Within WC, Ti$_3$RhZn$_2$ intermetallic (space group P4mm) is found to have an average DOS within approximately ±0.2 eV of the Fermi level of 0.698 states/eV per atom. Sn$_3$Se$_4$Te$_2$ (space group P3m1) was studied in optB88-vdW, where its average DOS within approximately ±0.2 eV of the Fermi level equals 0.309 states/eV per atom. Within optB88-vdW, IrO2 (space group P42/mnm) (-2.4% biaxial strain in the (110) plane) is found to have an average DOS within approximately ±0.2 eV of the Fermi level of 0.470 states/eV per atom. HfRhPdAg intermetallic (space group Pmmm) was studied in LDA, where its average DOS within approximately ±0.2 eV of the Fermi level equals 0.190 states/eV per atom and its Fermi-surface average of v$_F$ equals 3.751 10⁵ m/s. Within PBEsol, MnPt$_5$ intermetallic (space group Cmmm) (biaxially strained by +2% in the (010) plane) is found to have an average DOS within approximately ±0.2 eV of the Fermi level of 1.073 states/eV per atom, a DOS spin polarization near E$_F$ of 22.60 %, a largest single-site spin moment (m$_{max}$) of 3.741 μB, a strain energy of 10.70 meV per atom and a mean biaxial stress (tension positive) of 5.495 GPa. CsCl-type RuAl (-4.5% strain along [111], no Poisson relaxation) was studied in r2SCAN, where its average DOS within approximately ±0.2 eV of the Fermi level equals 0.698 states/eV per atom, its Fermi-surface average of v$_F$ equals 6.135 10⁵ m/s, its polarization-averaged intraband plasma energy equals 8.288 eV, its basal-plane Drude plasma energy ħω_p equals 8.236 eV, its free-carrier plasma energy in the c direction equals 8.391 eV and its orientation-averaged ρλ product equals 5.478 10⁻¹⁶ Ω m². TaAgGa$_2$ intermetallic (space group P4/mmm) was studied in rSCAN, where its average DOS within approximately ±0.2 eV of the Fermi level equals 0.253 states/eV per atom. SrCaAu$_2$Zn intermetallic (space group Imm2) was studied in HSE06, where its average DOS within approximately ±0.2 eV of the Fermi level equals 0.370 states/eV per atom. Within PBEsol, Cu3InC (space group Pm-3m) is found to have an average DOS within approximately ±0.2 eV of the Fermi level of 0.326 states/eV per atom, a G$_{Hill}$ of 43.88 GPa, an E$_{VRH}$ of 119.5 GPa, an elastic stiffness constant C$_{11}$ of 252.0 GPa, an elastic stiffness constant C$_{12}$ of 90.01 GPa and an elastic stiffness constant C$_{44}$ of 28.37 GPa. TiRuNiZn (space group Pmmm) was studied in PBEsol, where its average DOS within approximately ±0.2 eV of the Fermi level equals 0.233 states/eV per atom, its Fermi-surface average of v$_F$ equals 3.574 10⁵ m/s, its G$_{Hill}$ equals 79.12 GPa, its E$_{VRH}$ equals 210.0 GPa, its polarization-averaged intraband plasma energy equals 2.548 eV and its orientation-averaged ρλ product equals 35.72 10⁻¹⁶ Ω m². Within HSE12s, Ni$_2$AuIn intermetallic (space group P4/mmm) is found to have an average DOS within approximately ±0.2 eV of the Fermi level of 0.223 states/eV per atom, a G$_{Hill}$ of 64.18 GPa, an E$_{VRH}$ of 169.2 GPa, an elastic stiffness constant C$_{11}$ of 230.6 GPa, an elastic stiffness constant C$_{12}$ of 109.7 GPa and an elastic stiffness constant C$_{13}$ of 130.8 GPa. Within HSE06, MoRuNi$_2$ intermetallic (space group I$\bar{4}$m2) is found to have an average DOS within approximately ±0.2 eV of the Fermi level of 0.516 states/eV per atom, a Fermi-surface average of v$_F$ of 4.586 10⁵ m/s, a G$_{Hill}$ of 115.1 GPa, an E$_{VRH}$ of 304.0 GPa, an elastic stiffness constant C$_{11}$ of 363.8 GPa and an elastic stiffness constant C$_{12}$ of 235.7 GPa. Within r²SCAN+SOC, Y$_2$Cu$_3$Zn intermetallic (space group R$\bar{3}$m) (constrained to the Y$_2$Ir$_3$Zn lattice) is found to have an average DOS within approximately ±0.2 eV of the Fermi level of 0.622 states/eV per atom. AgTaSe$_3$ (silver tantalum selenide) (space group Cmcm) (constrained to the AgTaS$_3$ lattice) was studied in r2SCAN, where its average DOS within approximately ±0.2 eV of the Fermi level equals 0.083 states/eV per atom. ZrCu$_2$ intermetallic (space group Cmcm) was studied in PBEsol, where its average DOS within approximately ±0.2 eV of the Fermi level equals 0.981 states/eV per atom. Within optB86b-vdW, CdSn2Se2Te (space group P3m1) is found to have an average DOS within approximately ±0.2 eV of the Fermi level of 0.043 states/eV per atom.